Simulation summary

## titanium tantalum niobium carbide TiTa$_{2}$Nb$_{3}$C$_{3}$ [#146], neutral tantalum vacancy (site 2 of 2), 36-atom cell, from the pure elements
HSE06 results
remark: doubtful: it includes the strain energy of another functional's geometry
formation energy: 6.06 eV

## NSZr$_{4}$ [#109], (1 1 0) face, 8.4 Å film
LDA results
work function: 3.35 eV

## In2Al6As3Sb5 [R3m], Ge substituting for Sb (site 5 of 5), 1 in 15
r2SCAN+D3(BJ)-ATM+SOC results
remark: doubtful: it includes the strain energy of another functional's geometry
substitution energy: 0.89 eV

## yttrium tin sulfide Y$_{5}$SnS$_{4}$ [#87], (1 1 0) face, 12.5 Å film
r2SCAN results
calculated band gap: 0.00 eV

## Hf-Rh-Au compound Hf$_{4}$RhAu [#123]
rev-vdW-DF2 results
density of states within about 0.4 eV of the Fermi level: 0.608 states/eV per atom

## Ti-Ta-Sn compound Ti$_{2}$TaSn [#123], (1 1 0) face, 7.2 Å film
r2SCAN results
work function: 4.49 eV

## ilmenite-type O$_{3}$SiZn, antimony-on-zinc substitution, 1 in 8
r2SCAN results
lattice constant a: 4.762 Å
lattice constant c: 14.64 Å
mean distance from the doped site to its 3 nearest neighbours: 2.109 Å
change in volume per atom: 6.571 %

## titanium nickel tin sulfide TiNiSnS$_{3}$ [#11], free-standing 2D crystal, 3 layers
LDA results
work function: 4.19 eV

## Mo2S3Te [P2/m], sheet, 2 layers
r2SCAN+D3(BJ)+SOC results
electron affinity: 3.62 eV

## magnesium hafnium titanium oxide MgHfTi$_{2}$O$_{7}$ [#5]
HSE06 results
calculated widest gap near the Fermi level: 5.617 eV
calculated gap between filled and empty levels: 5.617 eV

## GeSi5 [P2], neutral Ge vacancy, 48-atom cell, Ge-rich
LDA results
remark: doubtful: it includes the strain energy of another functional's geometry
formation energy: 3.65 eV

## La-Co-Pd compound La$_{6}$Co$_{2}$Pd [#162], (11-20) face, 10.4 Å film
HSE06 results
calculated band gap: 0.00 eV

## CHfN$_{2}$Ti$_{3}$ [#1]
PBEsol results
formation energy: -1.39 eV per atom

## Ge$_{2}$Sb$_{4}$Se$_{3}$Te$_{5}$ [#160]
r2SCAN+rVV10 results
formation energy: -0.14 eV per atom

## V-Ir compound V$_{8}$Ir [#139], (1 0 0) face, 13.3 Å film
r2SCAN+SOC results
work function: 3.95 eV

## ZrAgAl [P63/mmc], (11-20) surface, 9.1 Å film
r2SCAN+rVV10 results
work function: 4.43 eV